We ran SevenNet-0 (machine-learned potential) on monoclinic Fe2SSe2 [C2] (remark: doubtful: it relaxed to a cell whose proportions differ from the given one's by over 8%) and found that its shear modulus (Hill average) is 29.18 GPa, its Young's modulus (Hill average) is 77.32 GPa, its highest zone-centre vibration of the computed cell is 304.3 cm⁻¹, its energy of mixing from Fe2Se3 and Fe2S3 in the R-3c structure is 10.15 meV/atom, its Poisson's ratio (Hill average) is 0.325 and its longitudinal speed of sound in a polycrystal is 4.209 km/s.
We ran rVV10 on monoclinic InSSbTe2 [Pm] and found that its shear modulus (Hill average) is 10.29 GPa, its Young's modulus (Hill average) is 28.03 GPa and its Poisson's ratio (Hill average) is 0.362.
We ran MACE-MPA-0 (machine-learned potential) on trigonal CuIr4RuW2 [P3m1] and found that its shear modulus (Hill average) is 125.7 GPa, its Young's modulus (Hill average) is 331.6 GPa, its elastic constant C11 is 522.6 GPa, its elastic constant C12 is 227.6 GPa, its elastic constant C13 is 197.6 GPa and its elastic constant C33 is 475.0 GPa.
When LiBaBi [P63/mmc] is calculated with SevenNet-0 (machine-learned potential), the shear modulus (Hill average) is 14.97 GPa, the Young's modulus (Hill average) is 38.81 GPa, the elastic constant C11 is 65.58 GPa, the elastic constant C12 is 26.41 GPa, the elastic constant C13 is 21.94 GPa and the elastic constant C33 is 33.31 GPa.
We ran PET-OMat-S (machine-learned potential) on monoclinic Nb8Ta3 [C2/m] and found that its shear modulus (Hill average) is 13.53 GPa, its Young's modulus (Hill average) is 39.55 GPa, its Poisson's ratio (Hill average) is 0.462, its longitudinal speed of sound in a polycrystal is 4.235 km/s, its transverse speed of sound in a polycrystal is 1.129 km/s and its elastic Debye temperature is 145.6 K.
We ran PBEsol on tetragonal Br4CsH2K [I422] and found that its shear modulus (Hill average) is 3.03 GPa, its Young's modulus (Hill average) is 8.36 GPa, its highest zone-centre vibration of the computed cell is 1004 cm⁻¹, its energy of mixing from KHBr2 and CsHBr2 in the I4/mcm structure is 12.12 meV/atom and its Poisson's ratio (Hill average) is 0.382.
We ran PBEsol on orthorhombic GeRu4Si2Ti [Pmmm] and found that its shear modulus (Hill average) is 108.6 GPa, its Young's modulus (Hill average) is 285.5 GPa, its energy of mixing from TiRu4Si3 and TiRu4Ge3 in the Pmmm structure is 10.76 meV/atom, its Poisson's ratio (Hill average) is 0.315, its longitudinal speed of sound in a polycrystal is 6.593 km/s and its transverse speed of sound in a polycrystal is 3.427 km/s.
When monoclinic GeLi2RaSe3Te [Cm] is calculated with PET-MAD-S 1.6 (machine-learned potential), the shear modulus (Hill average) is 12.32 GPa, the Young's modulus (Hill average) is 32.41 GPa, the highest zone-centre vibration of the computed cell is 310.6 cm⁻¹, the energy of mixing from Li2RaGeSe4 and Li2RaGeTe4 in the I-42m structure is 10.30 meV/atom, the Poisson's ratio (Hill average) is 0.315 and the longitudinal speed of sound in a polycrystal is 3.068 km/s.